| crystal | space group | system | theory | remark | change in relaxed cleavage energy per tellurium atom (energy of segregation from the crystal to the cleaved surface, negative means embrittlement) [eV] | relative change in relaxed work of separation with respect to the pure crystal [%] |
|---|---|---|---|---|---|---|
| iridium | Fm-3m | cleavage through a sheet of Te on Ir sites in the (111) plane, Te coverage 3.91 atoms nm⁻² or 1 per 4 primitive 1×1 cells, no net cell charge, cleavage through a 2.22 Å interlayer gap | RPBE on rescaled r2SCAN geometries | the same calculation in r2SCAN missed its lab check | -2.99 | -44.1 |
| Rh | Fm-3m | cleavage through a sheet of Te on Rh sites in the (111) plane, 4.0 Te per nm² or 1 per 4 primitive cells of the plane, neutral cell, cut between atomic planes 2.19 Å apart | r2SCAN | this method missed its lab check | -2.00 | -28.2 |